We ran PBEsol on rescaled r2SCAN geometries on N trapped at a vacancy in Au [Fm-3m] (remark: not checked against measurements) and found that its log10 of the vacancies per host atom needed to trap half of the N (100 °C) is -4.6, its log10 of the vacancies per host atom needed to trap half of the N (400 °C) is -2.9 and its log10 of the vacancies per host atom needed to trap half of the N (800 °C) is -2.2.